Computed values

boundary diffusion of the substitutional-Ag/Al-site-vacancy pair along the Σ3 (112) symmetric tilt boundary with [1-10] tilt axis in CsCl-type IrAl; DFT-r2SCAN (remark: not checked against measurements); E_seg relative to the same defect in bulk IrAl (negative = bound): -0.32 eV